Computed values

- m-phase ZrO2 (P21/c) containing gadolinium at 6.25% and tantalum at 6.25% of all cations, zero external stress, random alloy modelled by one Zr28Gd2Ta2O64 SQS: r²SCAN+rVV10 average QTAIM atomic charge of Gd 2.19 e, average QTAIM atomic charge of Zr 2.68 e, average QTAIM atomic charge of Ta 3.03 e, average QTAIM atomic charge of O -1.34 e
- charge-compensated Gd-doped tetragonal ZrO2 (P42/nmc) with Gd on 12.5% of cation sites and vacancies on 3.12% of O sites, epitaxially strained to the (111) plane of the polar phase at +2% biaxial strain, in its own lowest-energy orientation, single Zr28Gd4O62 SQS: r²SCAN+rVV10 (remark: the tetragonal cell is distorted, and is tetragonal only on average) average QTAIM atomic charge of Gd 2.23 e, average QTAIM atomic charge of Zr 2.69 e, average QTAIM atomic charge of O -1.36 e
- Pca2₁ ZrO2 with 6.25% Gd on cation sites, compensated by vacancies on 1.56% of O sites, epitaxially strained to the (001) plane of the polar phase at +3% biaxial strain, in its own lowest-energy orientation, single Zr30Gd2O63 SQS: r²SCAN+rVV10 average QTAIM atomic charge of Gd 2.22 e, average QTAIM atomic charge of Zr 2.68 e, average QTAIM atomic charge of O -1.35 e
- non-polar orthorhombic (Pbcn) HfO2 with Gd on 3.12% of the cation sites and F on 1.56% of the anion sites, stress-free, one quasi-random Hf31GdO63F cell: r²SCAN+rVV10 average QTAIM atomic charge of Gd 2.24 e, average QTAIM atomic charge of Hf 2.74 e, average QTAIM atomic charge of O -1.37 e, average QTAIM atomic charge of F -0.82 e
- antipolar ZrO2 (orthorhombic, Pbca, No. 61) with cation-site occupancies of 6.25% Gd and 6.25% Ga and a compensating O-site vacancy fraction of 3.12%, zero external stress, random alloy modelled by one Zr28Gd2Ga2O62 SQS: r²SCAN+rVV10 average QTAIM atomic charge of Gd 2.20 e, average QTAIM atomic charge of Zr 2.68 e, average QTAIM atomic charge of Ga 2.01 e, average QTAIM atomic charge of O -1.35 e
- monoclinic (P21/c) HfO2 with Gd on 6.25% of the cation sites and F on 3.12% of the anion sites, stress-free, one quasi-random Hf30Gd2O62F2 cell: r²SCAN+rVV10 average QTAIM atomic charge of Gd 2.21 e, average QTAIM atomic charge of Hf 2.72 e, average QTAIM atomic charge of O -1.36 e, average QTAIM atomic charge of F -0.81 e
- antipolar Hf0.5Zr0.5O2 (orthorhombic, Pbca, No. 61) with cation-site occupancies of 3.12% Gd and 3.12% Ga and a compensating O-site vacancy fraction of 1.56%, zero external stress, random alloy modelled by one Hf15Zr15GdGaO63 SQS: r²SCAN+rVV10 average QTAIM atomic charge of Gd 2.21 e, average QTAIM atomic charge of Hf 2.73 e, average QTAIM atomic charge of Zr 2.68 e, average QTAIM atomic charge of Ga 2.00 e, average QTAIM atomic charge of O -1.35 e
- antipolar orthorhombic (Pbca) Hf0.5Zr0.5O2 with Gd on 3.12% of the cation sites and Ta on 3.12% of the cation sites, stress-free, one quasi-random Hf15Zr15GdTaO64 cell: r²SCAN+rVV10 average QTAIM atomic charge of Gd 2.21 e, average QTAIM atomic charge of Hf 2.73 e, average QTAIM atomic charge of Zr 2.69 e, average QTAIM atomic charge of Ta 3.04 e, average QTAIM atomic charge of O -1.35 e